First-principles data

crystal & symmetry & system & method & remark & relaxed cleavage energy (sum over both faces) [J/m^2] \\
\hline
Cu & Fm-3m & cleavage through a sheet of Sn on Cu sites in the (110) plane, 2.77 Sn per nm² or 1 per 4 primitive cells of the plane, neutral cell, cut between atomic planes 1.26 Å apart & r²SCAN+rVV10 on r²SCAN geometries & not checked against measurements & 3.54 \\
Al & Fm-3m & cleavage through a sheet of Zr on Al sites in the (111) plane, 3.63 Zr per nm² or 1 per 4 primitive cells of the plane, neutral cell, cut between atomic planes 2.30 Å apart & RPBE on rescaled r²SCAN geometries & not checked against measurements & 1.662 \\